First-principles data

Formula & Space group & Case & Method & Remark & Result \\
\hline
Cd$_4$Zn$_2$S$_3$Te$_3$ & P1, #1 & neutral S vacancy (next to 3 Cd and 1 Zn), calculated in a cell of 24 atoms & DFT-HSE06 & - & calculated largest spacing between adjacent energy levels near the Fermi level 1.470 eV; calculated energy gap between occupied and unoccupied states 1.470 eV \\
HfTi$_4$C$_2$N$_3$(001) slab & C2/m, #12 & 14.5 Å slab & DFT-r2SCAN & - & specific surface energy 2.5 J/m2 \\
IrRh$_2$Pt & P4/mmm, #123 & Au dopant on a Rh site, 1/16 substitution & DFT-r2SCAN & - & cell length a 2.720 angstrom; lattice parameter c 7.754 angstrom; ⟨d⟩ from the doped site to its 12 NNs 2.767 angstrom; ΔV/V (per-atom volumes) 0.803 % \\
ordered Hf$_{0.2}$Zr$_{0.8}$C & C2/m, #12 & neutral C vacancy (site 3 of 3), calculated in a cell of 30 atoms & DFT-r2SCAN & - & average outward relaxation of the first-neighbor shell around the defect 0.113 angstrom; largest displacement of a host atom 0.115 angstrom \\
InAl$_2$P$_3$ & P3m1, #156 & Ge dopant on an Al site (site 4 of 4), 1/16 substitution & LAK & doubtful: the moment doesn't fit the electron count, so bands are partly filled on this k-mesh & net spin magnetisation per cell 0.556 μ_B; maximum local spin moment 0.111 μ_B \\
Sr$_2$Ir$_4$InSb$_3$ & C222, #21 & Sn dopant on a Sb site (4-fold site), 1/9 substitution & DFT-PBEsol & - & substitutional energy 0.1 eV \\
YRuAl$_{11}$ & C2/m, #12 & Sr dopant on an Y site, 1/4 substitution & DFT-HSE06 & - & D(E) averaged from about 0.4 eV below to about 0.4 eV above E$_F$ 0.336 states/eV per atom \\
BaPtTe(11$\bar{2}$0) slab & P6$_3$/mmc, #194 & 9.2 Å slab & DFT-PBEsol & - & work function φ 3.0 eV \\
Cd$_2$ZnSeTe$_2$(010) slab & Cmc2$_1$, #36 & 3.8 Å slab & DFT-HSE06 & - & ionization energy 6.0 eV \\
Pd5Se2 & P-1 & P substituting for Se, 1 in 8 & DFT-r2SCAN & - & cell length a 5.559 angstrom; length of lattice vector b 5.965 angstrom; lattice parameter c 7.497 angstrom; ⟨d⟩ from the doped site to its 7 NNs 2.353 angstrom; ΔV/V (per-atom volumes) -0.868 % \\
CsLi$_2$BiBr$_6$ & R$\bar{3}$, #148 & Ni dopant on a Li site, 1/6 substitution & DFT-PBEsol & - & calculated largest spacing between adjacent energy levels near the Fermi level 0.870 eV; calculated energy gap between occupied and unoccupied states 0.000 eV \\
TaCo$_2$Al & Fm$\bar{3}$m, #225 & - & DFT-PBEsol & - & atomic volume 13 A^3/atom \\
AgAu$_3$Sn(010) slab & C2/c, #15 & 14.8 Å slab & DFT-PBEsol & - & ⟨d$_{NN}$⟩ 2.843 angstrom; separation of the film's two opposite outermost atomic planes 13.05 angstrom; minimum interatomic distance 2.759 angstrom \\
MoRu$_2$Co & P$\bar{6}$m2, #187 & - & DFT-r2SCAN & - & atomic volume 14 A^3/atom \\
AgIn$_5$ & P4/mmm, #123 & Cd dopant on an In site (site 3 of 3), 1/20 substitution & DFT-r2SCAN & - & cell length a 3.268 angstrom; lattice parameter c 13.58 angstrom; ⟨d⟩ from the doped site to its 12 NNs 3.172 angstrom; ΔV/V (per-atom volumes) -0.665 % \\
Zn$_2$Al$_3$InSi$_2$N$_8$ & C2, #5 & - & DFT (LDA) & doubtful: it includes the strain energy of another functional's geometry & excess enthalpy over a mechanical mixture of I$\bar{4}$2m ZnAl$_2$SiN$_4$ and I$\bar{4}$2m ZnIn$_2$SiN$_4$ 14.53 meV/atom \\
BaAl$_4$SeS$_6$ & P1, #1 & middle dopant–dopant configuration & r²SCAN+SOC & doubtful: it includes the strain energy of another functional's geometry & E$_{int}$ of the pair (< 0 for attraction) -0.023 eV \\
NaInSeTe & Cc, #9 & neutral Te vacancy, 32-atom cell, μ$_i$ = μ$_i$(pure element) & DFT-r2SCAN & - & formation enthalpy 1.7 eV \\
K$_3$B$_6$O$_{10}$Cl & R3m, #160 & neutral O vacancy (site 1 of 3), calculated in a cell of 60 atoms & DSH & - & calculated largest spacing between adjacent energy levels near the Fermi level 6.977 eV; calculated energy gap between occupied and unoccupied states 6.977 eV \\
VOF$_3$ & - & neutral O vacancy in a sheet, calculated in a cell of 40 atoms & BEEF-vdW & doubtful & ionization energy 7.1 eV \\
BaPt$_2$Sb$_2$(110) slab & C2/m, #12 & 9.5 Å slab & DFT-HSE06 & doubtful: it includes the strain energy of another functional's geometry & specific surface energy 0.6 J/m2 \\
La$_3$Ir(100) slab & Pnma, #62 & 11.0 Å slab & r²SCAN+D3(BJ) & - & work function φ 2.9 eV \\
Hf$_3$RhCo$_2$Al$_3$(10$\bar{1}$0) slab & P$\bar{6}$2m, #189 & 5.9 Å slab & DFT (LDA) & - & work function φ 3.9 eV \\
A15 Nb$_3$Au & - & Rh dopant on an Au site, 1/8 substitution & DFT-HSE06 & - & D(E) averaged from about 0.4 eV below to about 0.4 eV above E$_F$ 0.934 states/eV per atom \\